r2SCAN + spin-orbit coupling gives Ni₂MnAl (space group Fm3̄m) a μ_orb of Ni (spins ∥ a) of 0.032 Bohr magnetons and a μ_orb of Mn (spins ∥ a) of 0.011 Bohr magnetons. r²SCAN gives SrY₂Ag₃ (space group P4/mmm) a second-order elastic constant C11 of 76.2 GPa, a second-order elastic constant C12 of 44.4 GPa, a second-order elastic constant C13 of 40.4 GPa, a second-order elastic constant C33 of 86.4 GPa, a second-order elastic constant C44 of 22.4 GPa and a second-order elastic constant C66 of 29.8 GPa. r²SCAN predicts that YMgNi2Ga2 (space group P-3m1) has a shear modulus of 43.1 GPa, a tensile modulus of 113 GPa, a Poisson's ratio (μ) of 0.31, a ρ_calc of 6.17 g/cm³, a bulk modulus under hydrostatic loading of 97.7 GPa and a universal elastic anisotropy (AU) of 1.3. r²SCAN predicts that Fe₅Sb₄ (space group Imm2) has a DOS at the Fermi level (SOC included) of 0.40 per eV per atom. r²SCAN gives Y12Co6Al (space group Im-3) a principal component of the electric field gradient at the yttrium site of 3.89 ×10²¹ V/m², an Y quadrupolar asymmetry parameter ηQ of 0.97, a principal component of the electric field gradient at the cobalt site of -4.85 ×10²¹ V/m², a Co quadrupolar asymmetry parameter ηQ of 0.94, an abs(CQ) for Co of 49.3 MHz and a highest zero-field quadrupole resonance frequency of the Co nuclei of 9.57 MHz. r²SCAN predicts that Ti3Mn2Co (space group P4/mmm) has a small-sphere absorption in water over the 400–700 nm range of 8.8 μm²/μm³ and a small-sphere absorption in water over the 700–1350 nm range of 4.7 μm²/μm³. r²SCAN gives BaZn₁₃ (space group Fm3̄c) an imaginary dielectric function ε2 (interband only) at 0.5 eV of 54, an imaginary dielectric function ε2 (interband only) at 0.75 eV of 56, an imaginary dielectric function ε2 (interband only) at 1 eV of 65, an imaginary dielectric function ε2 (interband only) at 1.25 eV of 57, an imaginary dielectric function ε2 (interband only) at 1.5 eV of 45 and an imaginary dielectric function ε2 (interband only) at 2 eV of 38. r2SCAN+U+rVV10 predicts that NaMnIn2Cl5 (space group Cmc21) has a Bader volume averaged over Na sites of 9.3 Å^3, a Bader volume averaged over Mn sites of 12.8 Å^3, a Bader volume averaged over In sites of 28.9 Å^3 and a Bader volume averaged over Cl sites of 30.8 Å^3. r²SCAN predicts that K₂YIO₆ (space group Fm3̄m) has a cell volume per atom of 13.9 Å^3/atom. r²SCAN predicts that Mg₂AgAu₅ (space group Pbam) has a principal component of the electric field gradient at the magnesium site of -0.13 ×10²¹ V/m², a Mg quadrupolar asymmetry parameter ηQ of 0.09, an abs(CQ) for Mg of 0.606 MHz, a highest zero-field quadrupole resonance frequency of the Mg nuclei of 0.181 MHz, a principal component of the electric field gradient at the silver site of -4.03 ×10²¹ V/m² and an Ag quadrupolar asymmetry parameter ηQ of 0.63. r2SCAN+rVV10 shifted to the HSE06 gap predicts that Bi(N₃)₃ (space group P1̄) has a refractive index at 589 nm for light polarized at 30° to a of 2.16, a refractive index at 50° from [001] at a wavelength of 589 nm of 2.49 and a n(589 nm) at 27° from the b axis of 2.61. r2SCAN shifted to the HSE06 gap gives thenardite-type Cd₂SiO₄ an a-axis refractive index at 589 nm of 1.88, a refractive index nb at 589 nm of 1.86 and a c-axis refractive index at 589 nm of 1.92. r²SCAN gives CrCoRu2 (space group P4/mmm) a real part of the dielectric constant at a wavelength of 633 nm of -3.6 and an imaginary relative permittivity (2nk) at 633 nm of 39. r²SCAN predicts that NaBe₂AsH₂ (space group P2₁/m) has a cell volume per atom of 13.7 Å^3/atom. r²SCAN gives Ba₄Ni₃CoS₈ (space group Amm2) a first-neighbor distance r(Co–S) of 2.27 angstrom, a first-neighbor distance r(Ni–S) of 2.30 angstrom and a first-neighbor distance r(Ba–S) of 3.13 angstrom. r2SCAN+rVV10 predicts that Rb₂PaPuSe₄ (space group P2/m) has an on-site magnetic moment m_Pa of 1.24 Bohr magnetons and an on-site magnetic moment m_Pu of 5.12 Bohr magnetons. r²SCAN gives Ga(SO₄)F (space group P1̄) a second-order elastic constant C45 of -15.3 GPa, a second-order elastic constant C46 of -11.3 GPa and a second-order elastic constant C56 of 8.6 GPa. r2SCAN shifted to the HSE06 gap predicts that Cu₂VO₃(AsO₄) (space group Cm) has a n∞ of 1.99, an ε∞ of 3.96, a refractive index at 589 nm of 2.05, a long-wavelength refractive-index anisotropy of 0.232, a birefringence at a wavelength of 589 nm of 0.259 and a constringence of 20. r²SCAN predicts that CsK2FeH6 (space group I4/mmm) has an abs(CQ) for K of 3.16 MHz, a highest zero-field quadrupole resonance frequency of the K nuclei of 1.58 MHz, a principal component of the electric field gradient at the iron site of -13.0 ×10²¹ V/m² and a Fe quadrupolar asymmetry parameter ηQ of 0.00. r²SCAN gives Pt₂GaGe (space group P2₁/m) a Bader volume averaged over Pt sites of 19.7 Å^3, a Bader volume averaged over Ga sites of 12.0 Å^3 and a Bader volume averaged over Ge sites of 13.3 Å^3. r²SCAN predicts that Ca2AgAuP2 (space group P-6m2) has a reflectance (λ = 450 nm) of 46 %, a reflectance (λ = 550 nm) of 49 %, a reflectance (λ = 633 nm) of 41 % and a reflectance (λ = 650 nm) of 40 %. r2SCAN+U predicts that MnAuO₃ (space group P2₁/m) has a first-neighbor distance r(Mn–O) of 1.92 angstrom and a first-neighbor distance r(Au–O) of 1.98 angstrom. r²SCAN predicts that Li2La3CmSb2O12 (space group P1) has an electron effective mass at 7° from the normal to the ac plane of 1.4 m₀, an effective mass mn* for electrons 18° away from the c axis of 1.8 m₀ and a mn* at 19° to the bc-plane normal of 2.1 m₀. r²SCAN gives ZrMoGe (space group Pnma) a first-neighbor distance r(Mo–Ge) of 2.58 angstrom and a first-neighbor distance r(Zr–Ge) of 2.77 angstrom.